DFT results

Q: What does PBEsol on HSE06 bands + spin-orbit coupling give for 2H-tungsten diselenide (at 4.5 GPa) (remark: doubtful)?
A: The isotropic average of the electron mobility at room temperature is 315.3 cm2/V·s and the μn (∥ c, T = 300 K) is 344.4 cm2/V·s.
Measurements on WSe2 (P63/mmc) at ambient pressure find an electron mobility of 100 cm²/(V s).

Q: What does PBEsol on HSE06 bands + spin-orbit coupling give for Se₂S [C2] (+2.4% biaxial strain in the (010) plane) (remark: doubtful)?
A: The isotropic average of the electron mobility at room temperature is 132.7 cm2/V·s, the mean electron mobility in the plane of strain at room temperature is 158.6 cm2/V·s, the μe at room temperature (⊥ strained plane) is 80.81 cm2/V·s, the orientation-averaged mobility of holes at room temperature is 30.43 cm2/V·s, the average hole mobility in the strained plane at room temperature is 34.68 cm2/V·s and the 300 K hole mobility in the direction normal to the strained plane is 21.92 cm2/V·s.